Simulation summary

BaIrIn4 in Pmma by r2SCAN → compression modulus 55 GPa
Cs2PdBr3Cl in #36 by r2SCAN+rVV10 → net magnetization 0.00 μB/atom
MnOF in #92 by PBE → V/N 10.8 Å³ per atom
NaMn2AcO6 in #225 by r2SCAN → compression modulus 199 GPa
Rb2VO2(AsO4) in #4 by r2SCAN → V/N 19.8 Å³ per atom
Rb2PaTaSe6 in P-6m2 by r2SCAN → ΔE_f -1.33 eV atom⁻¹
KNbCl6 in F-43m by r2SCAN+rVV10 → net magnetization 0.00 μB/atom
LiAgLu2Te4 in #160 by HSE06 → computed band-gap energy 1.46 eV